GaNiPtZr (P-6m2) was studied in GGA-PBEsol, where its frequency of the lowest Γ-point optical mode (negative values denote imaginary frequencies) equals 77.56 cm-1, its basal-plane resistivity due to electron-phonon scattering at 300 K equals 22.31 μΩ-cm, its phonon-limited electrical resistivity ρc at 300 K equals 40.47 μΩ-cm, its e-ph coupling constant equals 0.411 and its conduction-electron mean free path at 300 K equals 5.176 nm.
Within HSE, Ni5AuSn6 (R-3) (-0.75% biaxial strain in the (0001) plane) is found to have a computed Eg of 0.0 eV.